Task: estimate the AM05 result for Mg2CuAgAl2 (C2/m, monoclinic).
Answer: computed energy band gap 0.0 eV